Computed values

We ran r2SCAN meta-GGA on Sn6Mg5Ca (010) [C2/m, no. 12] (21.5 Å thick film) and found that its DOS near EF (about ±0.2 eV) is 0.418 states/eV per atom.
When the (10-10) surface of Zr3Co2PdAl3 [P-62m] (12.0 Å film) is calculated with vdW-DF-cx, the DOS near EF (about ±0.2 eV) is 0.804 states/eV per atom.
We ran r2SCAN meta-GGA on the (10-10) surface of Ti3Co2Cu [P-3m1] (7.2 Å film) (remark: doubtful) and found that its DOS near EF (about ±0.2 eV) is 0.787 states/eV per atom, its spin polarization near the Fermi level is -1.03 % and its highest spin moment of any atom is 1.492 μ_B.
When CuNi2W (110) [P4/mmm, no. 123] (3.8 Å thick film) is calculated with MS0, the DOS near EF (about ±0.2 eV) is 1.034 states/eV per atom.
When the (10-10) surface of La6AlTe2 [P-62m] (22.4 Å film) is calculated with MS-PBEl, the DOS near EF (about ±0.2 eV) is 1.291 states/eV per atom.
We ran optB86b-vdW on Ir3Ge [I4/mcm, no. 140] and found that its DOS near EF (about ±0.2 eV) is 0.597 states/eV per atom.
We ran DFT (PBEsol) on InAuMgCa (010) [Cmc21, no. 36] (10.4 Å thick film) and found that its DOS near EF (about ±0.2 eV) is 0.544 states/eV per atom.
When a 2D sheet of 1T'-tungsten(IV) telluride [P21/m, no. 11] (1 layer thick) is calculated with r2SCAN+D3(BJ), the DOS near EF (about ±0.2 eV) is 0.132 states/eV per atom.
When Ag5Pt3 (110) [P4/mmm, no. 123] (9.9 Å thick film) is calculated with r2SCAN meta-GGA, the DOS near EF (about ±0.2 eV) is 0.601 states/eV per atom.
When the (101) surface of HfMoN [P4/nmm] (8.8 Å film) is calculated with HSE06 hybrid DFT, the DOS near EF (about ±0.2 eV) is 0.439 states/eV per atom.
We ran HISS on the (10-10) surface of La3ZnIn2 [P-3m1] (9.4 Å film) and found that its DOS near EF (about ±0.2 eV) is 0.665 states/eV per atom.
We ran HSE06 hybrid DFT on the (110) surface of TiTaMo3 [Fmm2] (10.4 Å film) (remark: doubtful: the average over energy may be far from the value at the Fermi level itself, and can even change the other way) and found that its DOS near EF (about ±0.2 eV) is 0.697 states/eV per atom.